Computed values

When the (100) surface of Ag2CuInSe4 [I-42m] (3.6 Å film) is calculated with DFT-r2SCAN, the mean distance to the nearest neighbour is 2.414 Å, the distance between the film's outermost nuclei is 2.113 Å and the shortest distance between two atoms is 2.359 Å.
When Zr₆Fe₇ [R3̄m] is calculated with DFT-PBEsol, the bulk modulus is 138 GPa.
When MnFe₄Ni₅ [P4/m] is calculated with DFT-PBEsol, the bulk modulus is 180 GPa.
We ran DFT (LDA) on a neutral platinum-site vacancy in PtCuAl₂ [Fm3̄m] (supercell of 32 atoms) and found that its density of states within about 0.4 eV of the Fermi level is 0.235 states/eV per atom.
We ran DFT-PBEsol on a neutral indium-site vacancy (next to 4 As) in In₅As₄Sb [Cm] (supercell of 30 atoms) (remark: doubtful) and found that its net spin moment of the cell is 0.185 μB and its largest spin moment on one atom is 0.024 μB.
When a (11-20) film of LiBr (about 8 Å thick, with Cl for the outermost Br) is calculated with DFT-PBEsol, the ionization potential is 7.23 eV.
When a neutral Cu interstitial in CaRuO4 [I41] (24-atom cell) is calculated with rMS-RPBEl, the net spin moment of the cell is 1 μB and the largest spin moment on one atom is 1.022 μB.
We ran DFT-r2SCAN on the (001) surface plane of AgZn₄ [Immm] (6.8 Å thin film) and found that its mean distance to the nearest neighbour is 2.672 Å, its distance between the film's outermost nuclei is 5.605 Å and its shortest distance between two atoms is 2.639 Å.
When Y4ZnAl [P4/mmm] is calculated with DFT-PBEsol, the energy of formation is -0.25 eV per atom.
We ran HSE12s on Ta substituting for Ba in cubic BaFeO3 [Pm-3m] (1 in 8) (remark: doubtful) and found that its net spin moment of the cell is 35 μB.
We ran DFT-r2SCAN on molybdenum on the tantalum site (site 1 of 2) in TiTaC [R3m] (1 out of 8) and found that its density of states within about 0.4 eV of the Fermi level is 0.633 states/eV per atom.
When chlorine on the oxygen site (site 3 of 4) in Ba₂LaCu₃O₇ [P4mm] (1 out of 28) is calculated with DFT-r2SCAN (remark: doubtful), the substitution energy is 1.50 eV.
We ran r2SCAN+rVV10 on a neutral carbon-on-nitrogen antisite (site 1 of 2) in Zr₄Nb₂C₃N₃ [C2/m] (supercell of 36 atoms) and found that its density of states within about 0.4 eV of the Fermi level is 0.261 states/eV per atom.
When a neutral oxygen-site vacancy in a sheet of CaPb₂O₂Cl₂ (supercell of 35 atoms) is calculated with DFT-HSE06, the height between the outermost atoms is 3.777 Å, the mean outward shift of the defect site's first shell of neighbours is -0.058 Å and the largest shift of a host atom is 0.218 Å.
We ran SCAN+rVV10 on the (001) surface plane of Mg₆Ga₅Al [Immm] (6.4 Å thin film) and found that its work function is 3.86 eV.
We ran DFT-PBEsol on Rb₃K₃Pd₃SiC₅ [P3] (distant pair) and found that its interaction energy of the pair (negative for attraction) is -0.600 eV.
We ran DFT-HSE06 on oxygen on the nitrogen site in LaRh₂B₂N [I4/mmm] (1 out of 5) and found that its density of states within about 0.4 eV of the Fermi level is 0.129 states/eV per atom.
When aluminum on the iron site in Fe₂Si₃ [P3̄m1] (1 out of 18) is calculated with DFT-PBEsol, the substitution energy is 1.38 eV.
When the (100) surface plane of Ni₄Cu₃Zn [I4/mmm] (7.9 Å thin film) is calculated with DFT-r2SCAN, the mean distance to the nearest neighbour is 2.408 Å, the distance between the film's outermost nuclei is 6.407 Å and the shortest distance between two atoms is 2.395 Å.
We ran DFT-PBEsol on Au₈Ag₃Ga₂ [Cmmm] and found that its lowest optical phonon at the zone centre (negative if imaginary) is 39.30 cm⁻¹.
We ran DFT-PBEsol on BaAg₄Sb₂ [P4₂/mnm] and found that its volume is 23.1 Å³ per atom.
We ran HISS on the (100) surface plane of CoPS [P2₁/c] (10.7 Å thin film) and found that its electron affinity is 4.20 eV.
When ThNpO2Se2 [Imma] is calculated with DFT-PBEsol (remark: doubtful), the density of states within about 0.4 eV of the Fermi level is 0.991 states/eV per atom and the spin polarisation near the Fermi level is 98.15 %.
When strontium on the yttrium site in YFeC [P4₂/mmc] (1 out of 8) is calculated with TM (remark: doubtful: it includes the strain energy of another functional's geometry), the substitution energy is 2.54 eV.